Calculated properties

formula	method	remark	reaction energy (each species adsorbed separately) [eV]
the reaction CCHCHCCCHO* + O* → CCHCHCCCO* + OH* on Mo(111)	rev-vdW-DF2	not checked against measurements	0.35
step in which adsorbed CH$_{3}$CO and adsorbed O react to give adsorbed CH$_{2}$CO and adsorbed OH on Ru(10$\bar{1}$5)	optB88-vdW//rev-vdW-DF2	not checked against measurements	0.17